First-principles data

When a Zn atom (neighbours O at 1.97, 1.99 and 2.02 Å; H at 1.63 Å; nearest metal Zn at 2.77 Å; 1.63 Å from the defect) at interstitial H (charge -1; as H on metal; nearest metals Zn at 1.6 Å, Zn at 1.7 Å, In at 2.3 Å, Ga at 3.3 Å and Zn at 3.5 Å) in amorphous InGaZnO4 of low density (5.53 g/cm³) is calculated with HSE06 on r2SCAN geometries (remark: such values missed their lab check; a learned potential made the glass; usually not the lowest form at this charge; the sign means little, as η is near 1), the ⁶⁷Zn quadrupolar coupling constant C_Q is -11.7 MHz and the η (EFG) is 0.97.